First-principles data

compound  symmetry  method  result
GaPoCl  No. 58  r2SCAN+SOC  valence spin splitting 0.00 meV; valence spin splitting coefficient α 0.00 eV Å; conduction spin splitting 0.00 meV; conduction spin splitting coefficient α 0.00 eV Å
RbAgBrCl  No. 63  r2SCAN+SOC  valence spin splitting 0.00 meV; valence spin splitting coefficient α 0.00 eV Å; conduction spin splitting 0.00 meV; conduction spin splitting coefficient α 0.00 eV Å
RuMo2S4  No. 2  r2SCAN+SOC  valence spin splitting 0.00 meV; valence spin splitting coefficient α 0.00 eV Å; conduction spin splitting 0.00 meV; conduction spin splitting coefficient α 0.00 eV Å
TiS2Cl2  No. 12  r2SCAN+SOC  valence spin splitting 0.00 meV; valence spin splitting coefficient α 0.00 eV Å; conduction spin splitting 0.00 meV; conduction spin splitting coefficient α 0.00 eV Å
Ba3La2UAs6  C2/m  r2SCAN+SOC  valence spin splitting 0.00 meV; valence spin splitting coefficient α 0.00 eV Å; conduction spin splitting 0.00 meV; conduction spin splitting coefficient α 0.00 eV Å
C6H8AgBrN2  No. 14  r2SCAN+SOC  valence spin splitting 0.00 meV; valence spin splitting coefficient α 0.00 eV Å; conduction spin splitting 0.00 meV; conduction spin splitting coefficient α 0.00 eV Å
InSnICl2  No. 1  r2SCAN+SOC  valence spin splitting 170 meV; conduction spin splitting 43 meV; conduction spin splitting coefficient α 0.56 eV Å
Ca2MgMoN4  No. 31  r2SCAN+SOC  valence spin splitting 0.00 meV; conduction spin splitting 0.00 meV
HgGa4P4Se  No. 160  r2SCAN+SOC  valence spin splitting 0.00 meV; conduction spin splitting 0.00 meV; conduction spin splitting coefficient α 0.08 eV Å
NaTlF2  No. 129  r2SCAN+SOC  valence spin splitting 0.00 meV; valence spin splitting coefficient α 0.00 eV Å; conduction spin splitting 0.00 meV; conduction spin splitting coefficient α 0.00 eV Å
Hg3TiO2F6  No. 166  r2SCAN+SOC  valence spin splitting 0.00 meV; valence spin splitting coefficient α 0.00 eV Å; conduction spin splitting 0.00 meV; conduction spin splitting coefficient α 0.00 eV Å
Ag3Cu3P2S8  No. 1  r2SCAN+SOC  valence spin splitting 0.00 meV; conduction spin splitting 0.00 meV
NaTl(SO4)2  C2/m  r2SCAN+SOC  valence spin splitting 0.00 meV; valence spin splitting coefficient α 0.00 eV Å; conduction spin splitting 0.00 meV; conduction spin splitting coefficient α 0.00 eV Å
Ag3SnCl7  No. 8  r2SCAN+SOC  valence spin splitting 0.00 meV; conduction spin splitting 0.00 meV
C14H10Br2N2  No. 14  r2SCAN+SOC  valence spin splitting 0.00 meV; valence spin splitting coefficient α 0.00 eV Å; conduction spin splitting 0.00 meV; conduction spin splitting coefficient α 0.00 eV Å
C18H15CrNO3  P-1  r2SCAN+SOC  valence spin splitting 0.00 meV; valence spin splitting coefficient α 0.00 eV Å; conduction spin splitting 0.00 meV; conduction spin splitting coefficient α 0.00 eV Å